Computed values

bare Si(111)-(2×2) surface with adatoms, neutral Pb atom on Si's site, cell cross-section 1.54 nm² parallel to the surface / RPBE//r²SCAN+rVV10 (remark: r2SCAN+rVV10 missed its lab check) / segregation energy from the sixth atomic layer to an adatom's place (negative if favourable) -2.07 eV / segregation energy from the sixth atomic layer to the top atomic layer (a site that bears an adatom) (negative if favourable) -1.01 eV / segregation energy from the sixth atomic layer to the top atomic layer (a threefold site) (negative if favourable) -1.44 eV / segregation energy from the sixth atomic layer to the second atomic layer (negative if favourable) -0.60 eV / segregation energy from the sixth atomic layer to the third atomic layer (negative if favourable) -0.29 eV